First-principles data

Crystal; Symmetry; Case; Functional; Longitudinal elastic constant supplied to AMSET [GPa]
KGaSb₄ (potassium gallium antimonide); No. 62; temperature: 600, bands: hse06, carriers: holes, doping: 19; strained cells' stresses (r2SCAN); 46
AgAuGaAlTe4; I-4; temperature: 600, bands: hse06, carriers: holes, doping: 19; strained cells' stresses (r2SCAN+rVV10); 79
La2YAlTe6; Cmc21; temperature: 900, bands: hse06, carriers: holes, doping: 19; strained cells' stresses (r2SCAN+rVV10); 65
BiRhTe (bismuth rhodium telluride); No. 198; temperature: 600, bands: hse06, carriers: electrons, doping: 19; strained cells' stresses (r2SCAN); 182
KAg₃Sn₄Si₆As₁₂; No. 160; temperature: 300, bands: hse06, carriers: holes, doping: 19; strained cells' stresses (r2SCAN+rVV10); 84
PdAu₂SiSe₄; No. 72; temperature: 900, bands: hse06, carriers: holes, doping: 19; strained cells' stresses (r2SCAN+rVV10); 43
RbSn₃Sb₃ (rubidium tin antimonide); No. 36; -; strained cells' stresses (r2SCAN); 28
W5MoTe12; P-62m; temperature: 900, bands: hse06, carriers: electrons, doping: 19; strained cells' stresses (r2SCAN+rVV10); 83
K-Zn-Bi compound K₄ZnBi₂; No. 166; temperature: 600, bands: hse06, carriers: holes, doping: 19; strained cells' stresses (r2SCAN+rVV10); 20
TiAuTl; F-43m; temperature: 600, bands: hse06, carriers: electrons, doping: 19; strained cells' stresses (r2SCAN); 157
AgAuSb2Te2; Cc; temperature: 300, bands: hse06, carriers: holes, doping: 19; strained cells' stresses (r2SCAN+rVV10); 63
CaMgSn₂Te₄ (calcium magnesium tin telluride); No. 99; temperature: 300, bands: hse06, carriers: holes, doping: 19; strained cells' stresses (r2SCAN+rVV10); 81
BaSrMgP₂ (barium strontium magnesium phosphide); No. 36; -; strained cells' stresses (r2SCAN+rVV10); 76
CsPbP; P63mc; temperature: 600, bands: hse06, carriers: holes, doping: 19; strained cells' stresses (r2SCAN+rVV10); 47
Ba-Au-Bi compound Ba₂AuBi; No. 225; temperature: 300, bands: hse06, carriers: holes, doping: 19; strained cells' stresses (r2SCAN+rVV10); 58
Ag₂AlBTe₄; No. 82; temperature: 900, bands: hse06, carriers: electrons, doping: 19; strained cells' stresses (r2SCAN); 81
MgGa₂SnAs₄ (magnesium gallium tin arsenide); No. 121; -; strained cells' stresses (r2SCAN+rVV10); 108
Ba₄BiNSe; No. 107; temperature: 600, bands: hse06, carriers: holes, doping: 19; strained cells' stresses (r2SCAN); 53
arsenic tritelluride (As₂Te₃); No. 34; temperature: 300, bands: hse06, carriers: holes, doping: 19; strained cells' stresses (r2SCAN+rVV10); 37
SiC4; Pn-3m; temperature: 900, bands: hse06, carriers: holes, doping: 19; strained cells' stresses (r2SCAN); 122
ordered Sn₀.₂Ge₀.₈Te; No. 160; temperature: 600, bands: hse06, carriers: electrons, doping: 19; strained cells' stresses (r2SCAN+rVV10); 72
scandium sesquisulfide (Sc₂S₃); No. 70; -; strained cells' stresses (r2SCAN); 117
Li₂CuSb (lithium copper antimonide); No. 216; temperature: 600, bands: hse06, carriers: holes, doping: 19; strained cells' stresses (r2SCAN+rVV10); 114
ordered Hg₀.₂₅Zn₀.₇₅Sb₂; No. 4; temperature: 600, bands: hse06, carriers: electrons, doping: 19; strained cells' stresses (r2SCAN+rVV10); 75
AcAs (actinium arsenide); No. 225; temperature: 300, bands: hse06, carriers: holes, doping: 19; strained cells' stresses (r2SCAN+rVV10); 122
CaBiTe4; P-3m1; temperature: 600, bands: hse06, carriers: holes, doping: 19; strained cells' stresses (r2SCAN); 40
CuTaWSe₄ (copper tantalum tungsten selenide); No. 31; temperature: 600, bands: hse06, carriers: holes, doping: 19; strained cells' stresses (r2SCAN); 143
AgCu₂TaSe₄ (silver copper tantalum selenide); No. 111; temperature: 600, bands: hse06, carriers: holes, doping: 19; strained cells' stresses (r2SCAN); 55
Hg₂Ni₃O₈ (mercury nickel oxide); No. 12; temperature: 600, bands: hse06, carriers: holes, doping: 19; strained cells' stresses (r2SCAN+U+rVV10); 225
PbCuScTe₃ (lead copper scandium telluride); No. 63; temperature: 600, bands: hse06, carriers: electrons, doping: 19; strained cells' stresses (r2SCAN+rVV10); 70
Cu₃AsS₃; No. 161; temperature: 600, bands: hse06, carriers: electrons, doping: 19; strained cells' stresses (r2SCAN+rVV10); 82
Cd₂AuGaTe₄ (cadmium gold gallium telluride); No. 121; temperature: 300, bands: hse06, carriers: electrons, doping: 19; strained cells' stresses (r2SCAN+rVV10); 71